MN15 predicts that ZrOTe (P4/nmm) has a computed smallest direct gap of 3.100 eV.